Compound  Space group  Case  Method  Remark  Result
ZnMgSiO4  Pmc21  magnesium-site lithium (LiMg), 1 out of 4  PBEsol  -  net spin moment of the cell 1 μB; largest spin moment on one atom 0.173 μB
LaBiAl2O6  Imm2  Ti substituting for Bi, 1 in 4  r²SCAN  -  net spin moment of the cell 1 μB; largest spin moment on one atom 0.738 μB
orthorhombic copper metagermanate  -  copper-site tellurium (TeCu), 1 out of 8  PBEsol+D3(BJ)  not the ground state; doubtful: the moment doesn't fit the electron count, so bands are partly filled on this k-mesh  net spin moment of the cell 1.254 μB; largest spin moment on one atom 0.546 μB
Y2Co2Ga  C2/m  Pb substituting for Ga, 1 in 6  r²SCAN  doubtful  net spin moment of the cell 10.91 μB
Ca3SbBr3  Pm-3m  Si substituting for Sb, 1 in 4  SCAN0  doubtful  net spin moment of the cell 0.250 μB; largest spin moment on one atom 0.059 μB
Al2CrHf3C2  P3m1  carbon-site nitrogen (NC) (next to 3 Cr and 3 Hf), 1 out of 8  HSE06  -  net spin moment of the cell 8.865 μB; largest spin moment on one atom 2.449 μB
CaV2O5  Pmmn  S substituting for O (next to 1 V), 1 in 20  PBEsol+U  not the ground state  net spin moment of the cell 8 μB; largest spin moment on one atom 1.084 μB
In5Al3As8  Pm  neutral In vacancy (site 2 of 5), 32-atom cell  MS-B86bl  doubtful  net spin moment of the cell 0.901 μB